Cr4O(PO4)2 (P21/c) by r²SCAN+U → conduction-band effective mass at 14° from [101] 23 m₀